Computed values

## adatom of carbon on the TiSi(210) surface terminated by a mixed silicon–titanium layer, axes b < c < a, 1.0 C atoms/nm², most stable site
rev-vdW-DF2 results
vibrational frequency of C in the fixed host (lowest of three modes): 292 cm⁻¹
vibrational frequency of C in the fixed host (middle of three modes): 518 cm⁻¹
vibrational frequency of C in the fixed host (highest of three modes): 828 cm⁻¹